First-principles data

We ran DFT-r2SCAN on Mo solute at the (101̄1)[12̄10] symmetrical tilt grain boundary in hcp Ru (1 solute atom per 0.66 nm²) (remark: this method missed its lab check) and found that its segregation energy from a substitutional site in bulk Ru (negative if bound) (most stable site) is -0.23 eV.